First-principles data

tetragonal FeIr₄AgGa₂ intermetallic [P4/mmm, No. 123]; PBEsol; formation energy per atom: -0.05 eV/atom